Simulation summary

Bi2SeTe2, sheet, two layers, turned 180°, Te over Te
functional: revPBE+D3(BJ)
remark: doubtful
ionization energy: 5.46 eV

trigonal ordered AlSb0.25As0.75 (P3m1)
functional: PBEsol
bulk modulus: 66 GPa

orthorhombic C2N4Nb3Ta3 (Pmm2), 1 + 1 superlattice
functional: PET-OMat-S (machine-learned potential)
volume: 11.2 Å³/atom

Pb2Sn2S2TeSe (Pm), 3 + 3 superlattice
functional: optB88-vdW
energy of formation: -0.54 eV/atom